According to GGA-PBEsol, the band of the C-C stretch of CH bonded to two C and Hf (mixed with the bend of CH bonded to two C and Hf; C-C stretch of CH3 bonded to C; the higher in wavenumber of 2 such; one mode per cell) at the reacting site after the step O-H* + Hf(MeCp)2Me(OMe) → O-Hf(MeCp)Me(OMe)* + MeCpH on OH-terminated α-cristobalite SiO2(101) with 4.9 single Si-OH groups per nm² (cell covering 1.6 square nanometres) (remark: the product may have lower forms) has an average bond length for the stretching mode of 1.420 Å.